Calculated properties

amorphous oxide with a metal composition of In:Ga:Zn = 2:2:1, O atom (neighbours In at 2.09 Å (which has 5 O), In at 2.10 Å (6 O), In at 2.10 Å (3 O); 3.03 Å from the defect) at interstitial H (charge -1; as H on metal; nearest metals In at 1.7 Å, In at 3.1 Å, In at 3.2 Å, Ga at 3.4 Å and Ga at 3.5 Å) by r²SCAN ΔSCF (remark: not checked against measurements; a learned potential made the glass; usually not the lowest form at this charge; includes a lasting rearrangement of the glass; without the cell's charged background, about 0.2 eV higher per unit of positive charge) => core-level O 1s binding-energy shift (relative to its element's mean in the defect-free film) -1.00 eV
ZnGaInO4 in P2/m, antisite In on the Zn sublattice, Ga and Zn ordered in rows, charge +1, atom: O with 4 In at 2.06 to 2.19 Å, 2.1 Å from the defect by r²SCAN ΔSCF (remark: such values missed their lab check) => core-level O 1s binding-energy shift (relative to the same site in the perfect crystal) 0.68 eV, core-level O 1s binding-energy shift (relative to the mean over O's sites in the perfect crystal) 0.44 eV, initial-state part of the O 1s shift (relative to the same site in the perfect crystal) 0.68 eV, final-state (screening) part of the O 1s shift (relative to the same site in the perfect crystal) 0.00 eV
amorphous oxide with a metal composition of In:Ga:Zn = 1:3:2, O atom (neighbours Ga at 1.94 Å (which has 4 O), Ga at 1.94 Å (4 O), Zn at 2.11 Å (4 O), In at 2.24 Å (5 O); 3.72 Å from the defect) at an O vacancy (charge +2; the missing O was bonded to 2 In, 1 Ga and 1 Zn; nearest metals Ga at 2.1 Å, In at 2.3 Å, Zn at 2.5 Å, In at 2.7 Å and Ga at 3.6 Å) by HSE06 ΔSCF on r²SCAN geometries (remark: not checked against measurements; a learned potential made the glass; includes a lasting rearrangement of the glass; without the cell's charged background, about 0.2 eV higher per unit of positive charge) => core-level O 1s binding-energy shift (relative to its element's mean in the defect-free film) 0.87 eV
amorphous HfO2 film on amorphous SiO2, O atom (bonded to 3 Hf at 2.04 to 2.16 Å; 1.8 Å from the defect's centre; 3.4 Å into the amorphous HfO2 from the interface) at an O vacancy (charge +2; 2.7 Å into the amorphous HfO2 from the interface) in a stack by PBEsol ΔSCF on HSE06 geometries (remark: atoms' shifts narrowly missed their lab check; one small model of the interface; includes a wider rearrangement of the stack) => core-level O 1s binding-energy shift (relative to the same atom without the defect) 0.75 eV, initial-state part of the O 1s shift (relative to the same atom without the defect) 0.87 eV, final-state (screening) part of the O 1s shift (relative to the same atom without the defect) -0.12 eV
amorphous oxide with a metal composition of In:Ga:Zn = 1:2:1, O atom (neighbours Ga at 1.85 Å (which has 4 O), Zn at 1.95 Å (4 O), In at 2.09 Å (4 O); 3.35 Å from the defect) at an O vacancy (charge 0; the missing O was bonded to 1 In, 2 Ga and 1 Zn; nearest metals Ga at 1.6 Å, In at 1.6 Å, Zn at 1.9 Å, Ga at 3.2 Å and Ga at 3.2 Å) by HSE06 ΔSCF on r²SCAN geometries (remark: not checked against measurements; a learned potential made the glass; includes a lasting rearrangement of the glass) => core-level O 1s binding-energy shift (relative to its element's mean in the defect-free film) -0.64 eV
alpha-quartz SiO2 in P3_221, pair made of a Si monovacancy and an O monovacancy, charge 0, atom: O with 2 Si at 1.59 Å, 2.5 Å from the defect by HSE06 ΔSCF on r²SCAN geometries (remark: such values missed their lab check; the pair came apart as it relaxed) => core-level O 1s binding-energy shift (relative to the perfect crystal) -0.23 eV
Si(001)-supported HfO2/SiO2 containing Al dopants, O atom (bonded to 1 Al at 1.81 Å and 2 Hf at 1.99 to 2.16 Å; 0.8 Å into the amorphous HfO2 from the SiO2/HfO2 interface nearest the channel's lower face) in a stack by PBEsol ΔSCF on HSE06 geometries (remark: atoms' shifts narrowly missed their lab check; one small model of the interface; a final state kept from drawing electrons into an empty level; includes this model's interface dipole) => core-level O 1s binding-energy shift (relative to the mean line inside the amorphous SiO2 on the channel's upper face) -0.75 eV, initial-state part of the O 1s shift (relative to the mean line inside the amorphous SiO2 on the channel's upper face) 0.26 eV, final-state (screening) part of the O 1s shift (relative to the mean line inside the amorphous SiO2 on the channel's upper face) -1.01 eV
amorphous oxide with a metal composition of In:Ga:Zn = 3:1:2, O atom (neighbours Ga at 1.90 Å (which has 5 O), In at 2.04 Å (5 O), In at 2.20 Å (6 O)), defect-free, quenched sample 2 by HSE06 ΔSCF on r²SCAN geometries (remark: not checked against measurements; a learned potential made the glass) => core-level O 1s binding-energy shift (relative to its element's mean in the defect-free film) -0.17 eV
c-Si, pair made of O at an interstitial site and a Se substitutional, charge +2, atom: O with 2 Si at 1.60 to 1.64 Å, part of the defect by PBEsol ΔSCF on r²SCAN geometries (remark: such values missed their lab check; one k-point can split like atoms by about 0.3 eV) => core-level O 1s binding-energy shift (relative to interstitial O at charge 0) 0.91 eV
orthorhombic Hf0.5Zr0.5O2(100) on amorphous SiO2, O atom (bonded to 2 Si at 1.61 Å with an angle of 132°; 6.1 Å into the amorphous SiO2 from the interface) in a stack by PBEsol ΔSCF on HSE06 geometries (remark: atoms' shifts narrowly missed their lab check; one small model of the interface; the alloy is an ordered stand-in; includes this model's interface dipole) => core-level O 1s binding-energy shift (relative to the mean line inside the orthorhombic Hf0.5Zr0.5O2) 1.73 eV, initial-state part of the O 1s shift (relative to the mean line inside the orthorhombic Hf0.5Zr0.5O2) 0.02 eV, final-state (screening) part of the O 1s shift (relative to the mean line inside the orthorhombic Hf0.5Zr0.5O2) 1.71 eV
amorphous HfO2 between Ru(0001) electrodes, O atom (bonded to 4 Hf at 2.18 to 2.33 Å; 2.2 Å from the defect's centre; 4.6 Å into the amorphous HfO2 from the electrode's outer plane) at an O vacancy (3.3 Å into the amorphous HfO2 from the electrode's outer plane) in a stack by PBEsol ΔSCF on r²SCAN geometries (remark: atoms' shifts narrowly missed their lab check; one small model of the interface; the stack has a lower, rebuilt form; the shift's zero is unsure by a few tenths of an eV) => core-level O 1s binding-energy shift (relative to the mean line 3 to 5.5 Å from the metal in the amorphous HfO2 without the defect) 0.71 eV, initial-state part of the O 1s shift (relative to the mean line 3 to 5.5 Å from the metal in the amorphous HfO2 without the defect) 0.96 eV, final-state (screening) part of the O 1s shift (relative to the mean line 3 to 5.5 Å from the metal in the amorphous HfO2 without the defect) -0.25 eV
metal-insulator-metal structure with Ru(0001) electrodes and an amorphous Al2O3 dielectric, O atom (bonded to 2 Al at 1.76 to 1.79 Å and 1 Ru at 2.12 Å; 2.2 Å into the amorphous Al2O3 from the electrode's outer plane) in a stack by PBEsol ΔSCF on r²SCAN geometries (remark: atoms' shifts narrowly missed their lab check; one small model of the interface; the stack has a lower, rebuilt form; the shift's zero is unsure by a few tenths of an eV) => core-level O 1s binding-energy shift (relative to the mean line 3 to 5.5 Å from the metal in the amorphous Al2O3) -1.10 eV, initial-state part of the O 1s shift (relative to the mean line 3 to 5.5 Å from the metal in the amorphous Al2O3) -0.13 eV, final-state (screening) part of the O 1s shift (relative to the mean line 3 to 5.5 Å from the metal in the amorphous Al2O3) -0.97 eV
m-phase ZrO2(010) film between TiN(001) contacts with 5.5 added oxygen atoms per square nanometer, O atom (bonded to 1 Ti at 1.98 Å and 2 Zr at 2.08 to 2.17 Å; 0.9 Å from the defect's centre; 2.0 Å into the monoclinic ZrO2(010) from the electrode's outer plane) at an O vacancy (2.0 Å into the monoclinic ZrO2(010) from the electrode's outer plane) in a stack by PBEsol ΔSCF on r²SCAN geometries (remark: atoms' shifts narrowly missed their lab check; one small model of the interface; includes a wider rearrangement of the stack; atoms move off their sites; the defect has rebonded away from its first site) => core-level O 1s binding-energy shift (relative to the same atom without the defect) 0.34 eV, initial-state part of the O 1s shift (relative to the same atom without the defect) 0.21 eV, final-state (screening) part of the O 1s shift (relative to the same atom without the defect) 0.13 eV
amorphous oxide with a metal composition of In:Ga:Zn = 2:1:1, O atom (of a hydroxyl; neighbours Ga at 1.87 Å (which has 4 O), In at 2.15 Å (4 O); H at 1.007 Å; 1.01 Å from the defect) at an O vacancy holding two H (charge +2; as one H on metal and a hydroxyl; the missing O was bonded to 1 In, 1 Ga and 2 Zn; nearest metals In at 1.8 Å, Zn at 2.0 Å, Zn at 2.2 Å, Ga at 2.4 Å and Zn at 3.6 Å) by HSE06 ΔSCF on r²SCAN geometries (remark: a learned potential made the glass; without the cell's charged background, about 0.2 eV higher per unit of positive charge) => core-level O 1s binding-energy shift (relative to its element's mean in the defect-free film) 2.09 eV
HfZrO4 in Pc, W on Hf's site next to a vacancy of Zr, polar orthorhombic phase, Hf and Zr in alternate (001) planes, charge -2, atom: O with 1 W at 1.78 Å and 1 Zr at 2.25 Å, 1.8 Å from the defect by HSE06 ΔSCF on r²SCAN geometries (remark: such values missed their lab check) => core-level O 1s binding-energy shift (relative to the same site in the perfect crystal) 0.52 eV, core-level O 1s binding-energy shift (relative to the mean over O's sites in the perfect crystal) 0.28 eV
4H-SiC, pair made of O at an interstitial site and a B atom occupying a C lattice site, 4H polytype, charge -1, on the C site with 4 Si at 1.89 Å, atom: O with 1 B at 1.43 Å and 2 Si at 1.58 to 2.09 Å, part of the defect by r²SCAN ΔSCF (remark: such values missed their lab check) => core-level O 1s binding-energy shift (relative to O on C's site at charge +2) -3.45 eV, initial-state part of the O 1s shift (relative to O on C's site at charge +2) -4.16 eV, final-state (screening) part of the O 1s shift (relative to O on C's site at charge +2) 0.71 eV
amorphous Al2O3 film on amorphous In3GaZn2O8, O atom (bonded to 2 Al at 1.72 to 1.93 Å and 1 In at 2.11 Å; 2.4 Å from the defect's centre; 0.9 Å into the amorphous Al2O3 from the interface) at an O vacancy (charge +2; 0.1 Å into the amorphous In3GaZn2O8 from the interface) in a stack by r²SCAN ΔSCF on HSE06 geometries (remark: atoms' shifts narrowly missed their lab check; one small model of the interface; includes a wider rearrangement of the stack; atoms move off their sites; includes this model's interface dipole) => core-level O 1s binding-energy shift (relative to the mean line inside the amorphous In3GaZn2O8 without the defect) 0.84 eV
Al2O3 on (0001)-oriented Al0.25Ga0.75N, O atom (bonded to 3 Al at 1.75 to 1.89 Å; 5.3 Å from the defect's centre; 3.4 Å into the amorphous Al2O3 from the interface at the Ga face (0001) of Al0.25Ga0.75N) at an O vacancy (charge +1; spin moment 1 μB; 4.8 Å into the amorphous Al2O3 from the interface at the Ga face (0001) of Al0.25Ga0.75N) in a stack by PBEsol ΔSCF on HSE06 geometries (remark: atoms' shifts narrowly missed their lab check; one small model of the interface; the glass has partly ordered; the mean of any spin-split line; atoms move off their sites) => core-level O 1s binding-energy shift (relative to the mean line inside the amorphous Al2O3 without the defect) 0.25 eV
amorphous oxide with a metal composition of In:Ga:Zn = 10:1:1, O atom (neighbours In at 2.04 Å (which has 5 O), In at 2.08 Å (6 O), In at 2.09 Å (5 O)), defect-free, quenched sample 4 by HSE06 ΔSCF on r²SCAN geometries (remark: not checked against measurements; a learned potential made the glass) => core-level O 1s binding-energy shift (relative to its element's mean in the defect-free film) -0.24 eV
SiO2 on strained Si0.75Ge0.25(001) lattice-matched in plane to Si, O atom (bonded to 2 Si at 1.61 to 1.68 Å with an angle of 150°; 2.5 Å from the defect's centre; 0.1 Å into the Si0.75Ge0.25 from the interface) at interstitial H (charge +1; 1.0 Å into the Si0.75Ge0.25 from the interface) in a stack by HSE06 ΔSCF (remark: atoms' shifts narrowly missed their lab check; one small model of the interface; the alloy is an ordered stand-in) => core-level O 1s binding-energy shift (relative to the same atom without the defect) 0.97 eV
monoclinic ZrO2(001) on amorphous SiO2, O atom (bonded to 4 Zr at 2.16 to 2.34 Å; 2.4 Å into the monoclinic ZrO2 from the interface) in a stack by r²SCAN ΔSCF on HSE06 geometries (remark: atoms' shifts narrowly missed their lab check; one small model of the interface) => core-level O 1s binding-energy shift (relative to the mean line inside the monoclinic ZrO2) 0.21 eV
hydroxylated α-Al2O3(0001) slab carrying 15.3 bridging OH groups per square nanometer of surface, O atom (in CH3O3S, which has no bond to the surface; bonded to S; accepting an H bond from O; one of 2 alike) of reacted MeSO3H (split into CH3O3S (with no bond to the surface) and H (on O)), coverage 0.73 per nm² by PBEsol ΔSCF on r²SCAN+rVV10 geometries (remark: not checked against measurements; other products may be lower) => core-level O 1s binding-energy shift (relative to O bonded to S in gaseous MeSO3H) -2.60 eV
baddeleyite (ZrO2), Ag atom occupying a Zr lattice site, charge -1, atom: O with 1 Ag at 1.96 Å and 2 Zr at 2.04 to 2.20 Å, 2.0 Å from the defect by PBEsol ΔSCF on r²SCAN geometries (remark: such values missed their lab check) => core-level O 1s binding-energy shift (relative to the same site in the perfect crystal) -0.14 eV, core-level O 1s binding-energy shift (relative to the mean over O's sites in the perfect crystal) -0.36 eV
In-Zn-O in the amorphous phase (In:Zn at. ratio 1:1), O atom (of those within 4 Å) whose 1s level changes most at an O vacancy holding one H (charge +1) by HSE06 ΔSCF on r²SCAN geometries (remark: not checked against measurements; a learned potential made the glass; without the cell's charged background, about 0.2 eV higher per unit of positive charge; some sites include a lasting rearrangement of the glass) => core-level O 1s binding-energy shift (relative to its element's mean in the defect-free film, mean over 12 sites) 0.05 eV, core-level O 1s binding-energy shift (relative to its element's mean in the defect-free film, lowest of 12 sites) -0.46 eV, core-level O 1s binding-energy shift (relative to its element's mean in the defect-free film, highest of 12 sites) 0.35 eV, core-level O 1s binding-energy shift (relative to its element's mean in the defect-free film, mean over the 4 sites where it's bonded to 2 In and 2 Zn) 0.08 eV, core-level O 1s binding-energy shift (relative to its element's mean in the defect-free film, mean over the 4 sites where it's bonded to 3 In and 1 Zn) 0.22 eV
pristine ruthenium (0001) substrate, O atom (bonded to C, and to 3 Ru of the surface) of intact adsorbed acetone, coverage 0.99 per nm² by r²SCAN ΔSCF on r²SCAN+rVV10 geometries (remark: not checked against measurements) => core-level O 1s binding-energy shift (relative to O bonded to C in gaseous acetone, after adding the adsorbate-free surface's work function) -1.19 eV, initial-state part of the O 1s shift (relative to O bonded to C in gaseous acetone, after adding the adsorbate-free surface's work function) 3.12 eV, final-state (screening) part of the O 1s shift (relative to O bonded to C in gaseous acetone, after adding the adsorbate-free surface's work function) -4.31 eV
bare (110) face of RuAl, O atom (bonded to Ru, and to Al and 2 Ru of the surface; one of 4 alike) of intact adsorbed RuO4, coverage 1.00 per nm² by r²SCAN ΔSCF on r²SCAN+rVV10 geometries (remark: not checked against measurements; partly dissociated, with a bond stretched by over 18%; at best metastable, as a reacted form is lower) => core-level O 1s binding-energy shift (relative to O bonded to Ru in gaseous RuO4, after adding the adsorbate-free surface's work function) -4.47 eV, initial-state part of the O 1s shift (relative to O bonded to Ru in gaseous RuO4, after adding the adsorbate-free surface's work function) -1.25 eV, final-state (screening) part of the O 1s shift (relative to O bonded to Ru in gaseous RuO4, after adding the adsorbate-free surface's work function) -3.22 eV
amorphous ZrO2 on amorphous Al2O3, O atom (bonded to 3 Al at 1.75 to 1.93 Å; 1.2 Å from the defect's centre; 3.2 Å into the amorphous Al2O3 from the interface) at an O vacancy (charge +2; 3.1 Å into the amorphous Al2O3 from the interface) in a stack by r²SCAN ΔSCF on HSE06 geometries (remark: atoms' shifts narrowly missed their lab check; one small model of the interface; includes a wider rearrangement of the stack; atoms move off their sites; the defect has rebonded away from its first site; includes this model's interface dipole) => core-level O 1s binding-energy shift (relative to the mean line inside the amorphous ZrO2 without the defect) 1.87 eV
Al2SiO5 on (0001)-oriented GaN, O atom (bonded to 3 Al at 1.78 to 1.81 Å; 5.2 Å into the amorphous Al2SiO5 from the interface at the N face (000-1) of GaN) in a stack by HSE06 ΔSCF (remark: atoms' shifts narrowly missed their lab check; one small model of the interface) => core-level O 1s binding-energy shift (relative to the mean line inside the amorphous Al2SiO5) -0.09 eV
SiO2 on Si(001) under 1.5% biaxial tension, O atom (bonded to 1 H at 1.04 Å and 2 Si at 1.73 Å; bonded to the added H; 4.2 Å into the amorphous SiO2 from the interface) at interstitial H (charge +1; 4.7 Å into the amorphous SiO2 from the interface) in a stack by PBEsol ΔSCF on HSE06 geometries (remark: atoms' shifts narrowly missed their lab check; one small model of the interface) => core-level O 1s binding-energy shift (relative to the same atom without the defect) 2.98 eV, initial-state part of the O 1s shift (relative to the same atom without the defect) 2.99 eV, final-state (screening) part of the O 1s shift (relative to the same atom without the defect) -0.01 eV
amorphous oxide with a metal composition of In:Ga:Zn = 1:3:6, O atom (neighbours Ga at 1.88 Å (which has 4 O), Zn at 2.03 Å (3 O), Zn at 2.06 Å (4 O), Zn at 2.34 Å (5 O); 2.49 Å from the defect) at an O vacancy holding one H (charge +1; as H on metal; the missing O was bonded to 1 Ga and 3 Zn; nearest metals Zn at 1.7 Å, Zn at 1.9 Å, Zn at 2.2 Å, Ga at 2.9 Å and Zn at 2.9 Å) by r²SCAN ΔSCF (remark: not checked against measurements; a learned potential made the glass; without the cell's charged background, about 0.2 eV higher per unit of positive charge) => core-level O 1s binding-energy shift (relative to its element's mean in the defect-free film) 0.40 eV
amorphous In-Zn oxide (In:Zn = 1:3), O atom (of a hydroxyl; neighbours Zn at 2.03 Å (which has 4 O), Zn at 2.04 Å (4 O), Zn at 2.09 Å (4 O); H at 1.003 Å; 1.0 Å from the defect) at interstitial H (charge +1; as a hydroxyl; nearest metals Zn at 2.3 Å, Zn at 2.4 Å, Zn at 2.4 Å, Zn at 2.6 Å and Zn at 2.6 Å) by r²SCAN ΔSCF (remark: a learned potential made the glass; without the cell's charged background, about 0.2 eV higher per unit of positive charge) => core-level O 1s binding-energy shift (relative to its element's mean in the defect-free film) 1.39 eV
Ga-Zn-O in the amorphous phase (Ga:Zn at. ratio 1:1), O atom (neighbours Ga at 1.85 Å (which has 4 O), Ga at 1.94 Å (5 O), Ga at 2.01 Å (5 O)), defect-free, quenched sample 2 by HSE06 ΔSCF on r²SCAN geometries (remark: not checked against measurements; a learned potential made the glass) => core-level O 1s binding-energy shift (relative to its element's mean in the defect-free film) 0.00 eV